- α-NaAlO₂: HSE06 threshold energy for strong absorption (10 per micrometer) 7.335 eV, optical reflectivity at a wavelength of 589 nm 5.637 %, refractive index at 589 nm 1.623, k at 589 nm 0.000, refractive index at 193 nm 1.798, k at 193 nm 0.000 [observed: NaAlO2 (Pna21): refractive index 1.566 (at 589 nm)]